## zinc-blende GeSi (111) surface
DFT-r2SCAN results
remark: may be polar
surface energy σ: 1.59 J/m^2

## Ba₈Ca₇HgMo₈F₅₆ (02-1) surface (P1)
r2SCAN+U results
remark: perhaps lowered by a distortion
surface energy σ: 0.50 J/m^2

## Tb₂Ir₂In (001) surface (C2/c)
DFT-r2SCAN results
surface energy σ: 1.39 J/m^2

## CdIn4Bi4S (R3m), (11-23) surface
r2SCAN+rVV10 results
surface energy σ: 0.44 J/m^2

## BiSbTe₂S (01-18) surface (R3m)
r2SCAN+rVV10 results
surface energy σ: 0.36 J/m^2

## GaSn₂Sb (001) surface (I-42d)
r2SCAN+rVV10 results
surface energy σ: 0.69 J/m^2

## Ti₃Ru (010) surface (Immm)
DFT-r2SCAN results
surface energy σ: 2.22 J/m^2

## Ti₂Ta₂In (001) surface (I4/mmm)
DFT-r2SCAN results
surface energy σ: 1.56 J/m^2

## GdNiGa3Ge (I4mm), (101) surface
DFT-r2SCAN results
surface energy σ: 1.04 J/m^2

## Ag₁₆Ge₇RuO₂₄ (001) surface (P1)
DFT-r2SCAN results
surface energy σ: 0.69 J/m^2

## InSn₂Sb (211) surface (I-42d)
r2SCAN+rVV10 results
surface energy σ: 0.64 J/m^2

## Hf₃Zn₄Ga₄ (001) surface (Immm)
DFT-r2SCAN results
surface energy σ: 1.37 J/m^2

## Dy₃Sb₂Te (010) surface (Immm)
r2SCAN+rVV10 results
surface energy σ: 0.73 J/m^2

## rock-salt CdTe (311) surface
r2SCAN+rVV10 results
surface energy σ: 0.57 J/m^2

## Ga4PbSb2Te (I-42m), (114) surface
r2SCAN+rVV10 results
surface energy σ: 0.62 J/m^2

## double perovskite Ca₂FeSbO₆ (110) surface
r2SCAN+U results
surface energy σ: 1.47 J/m^2